{"formula": "pristine molybdenum (110) substrate", "case": "surface Mo atom (bonded to H and 10 Mo, and to C and Pt of the adsorbate; 0.1 Å above the adsorbate-free surface's top heavy atom) beside intact adsorbed Pt(MeCp)Me3, θ = 0.89 nm⁻²", "xc": "r2SCAN+rVV10", "remark": "partly dissociated, with a bond stretched by over 18%", "molybdenum–hydrogen bond length [Å]": 2.03, "length of the shortest molybdenum–molybdenum bond [Å]": 2.68, "Mo-Mo bond length (max) [Å]": 3.34, "Mo–C bond length to the adsorbate [Å]": 2.46, "Mo–Pt bond length to the adsorbate [Å]": 2.69}